Simulation summary

* amorphous SiO2 (1.4 free OH nm⁻²), recoil ejection of O from the surface, single recoil event of 11.25 eV, O knocked outward at 0° to the surface normal, starting 0.64 Å below the highest atom, 2 O-Si bonds to the substrate, 1.45 nm² supercell at 0 K: r2SCAN molecular dynamics (remark: a learned potential made the glass) maximum restoring force on the O atom 7.44 eV/Å, outward z-displacement of O at max. force 0.89 Å, polar angle of the outgoing velocity as the O comes free 16 °, lateral kinetic energy of the O atom as it clears the surface 0.05 eV, E_k(slab) when the O gets clear of the surface 0.70 eV, Δr_max of the slab atoms as the ejected O comes clear 0.50 Å
* bare α-Al2O3(0001), recoil ejection of O from the surface, kick 25° from the outward normal at a random open azimuth to the O atom, which has 3 O-Al bonds to the surface and lies 0.14 Å below the highest atom, 1.37 nm² cell at 0 K, one trajectory after a recoil of 14.09 eV: r2SCAN molecular dynamics maximum restoring force on the O atom 4.70 eV/Å, outward z-displacement of O at max. force 1.38 Å, polar angle of the outgoing velocity as the O comes free 52 °, lateral kinetic energy of the O atom as it clears the surface 1.01 eV, E_k(slab) when the O gets clear of the surface 1.55 eV, Δr_max of the slab atoms as the ejected O comes clear 1.32 Å
* initially bare TiN(100), then modified (N replaced by O: 2.8 per nm²), recoil ejection of O from the surface, single recoil event of 9.485 eV, O knocked outward at 0° to the surface normal, starting 0.14 Å below the highest atom, 5 O-Ti bonds to the substrate, 0.71 nm² supercell at 0 K: r2SCAN molecular dynamics maximum restoring force on the O atom 3.73 eV/Å, outward z-displacement of O at max. force 1.88 Å, polar angle of the outgoing velocity as the O comes free 9 °, lateral kinetic energy of the O atom as it clears the surface 0.03 eV, E_k(slab) when the O gets clear of the surface 0.44 eV, Δr_max of the slab atoms as the ejected O comes clear 0.18 Å
* fluorinated monoclinic HfO2(001), with 7.6 bridging F per nm², recoil ejection of O from the surface, single recoil event of 10.74 eV, O knocked outward at 0° to the surface normal, starting 0.21 Å below the highest atom, 2 O-Hf bonds to the substrate, 1.06 nm² supercell at 0 K: r2SCAN molecular dynamics maximum restoring force on the O atom 6.61 eV/Å, outward z-displacement of O at max. force 0.89 Å, polar angle of the outgoing velocity as the O comes free 21 °, lateral kinetic energy of the O atom as it clears the surface 0.12 eV, E_k(slab) when the O gets clear of the surface 0.21 eV, Δr_max of the slab atoms as the ejected O comes clear 0.21 Å
* clean monoclinic ZrO2(-111) surface, recoil ejection of O from the surface, single trajectory, topmost O bonded to 2 Zr atoms of the slab and given 10.6 eV of kinetic energy along the outward normal, 1.33 nm² supercell, T = 0 K: r2SCAN molecular dynamics maximum restoring force on the O atom 5.80 eV/Å, outward z-displacement of O at max. force 0.80 Å, polar angle of the outgoing velocity as the O comes free 28 °, lateral kinetic energy of the O atom as it clears the surface 0.30 eV, E_k(slab) when the O gets clear of the surface 0.35 eV, Δr_max of the slab atoms as the ejected O comes clear 0.25 Å